Calculated properties

crystal, symmetry, system, theory, remark, result
In3Ga2AlN6, P2, "carbon at the nitrogen position (next to 2 Ga and 2 In), 1-in-12 replacement", r2SCAN meta-GGA, "doubtful: the moment doesn't fit the electron count, so bands are partly filled on this k-mesh", net spin moment of the cell 0.556 μB; largest spin moment on one atom 0.170 μB
CaCoGa4, P21/m, "neutral Ca vacancy, 24-atom cell", r2SCAN meta-GGA, -, density of states within about 0.4 eV of the Fermi level 0.549 states/eV per atom
Sc3RhAl3Sn2, P-62m, -, r2SCAN meta-GGA, -, volume 19.4 Å³/atom
orpiment (As2S3), P21/c, "Te substituting for S (site 1 of 3), 1 in 24", r²SCAN+D3(BJ), -, substitution energy 0.47 eV
BaAg2SnS2Se2, C2, -, PET-OMAD-S (machine-learned potential), -, volume 25.7 Å³/atom
Ba2NH(11-20) slab, P-3m1, 7.7 Å thin film, HSE06 hybrid DFT, -, ionization potential 1.85 eV
Ti4Mo, I4/m, "(100) surface, 3.6 Å film", HSE06 hybrid DFT, -, calculated band gap 0.00 eV
Mo2S3Te, P-3m1, "bromine at the tellurium position, 1-in-6 replacement", r²SCAN+D3(BJ), -, calculated gap between filled and empty levels 0.000 eV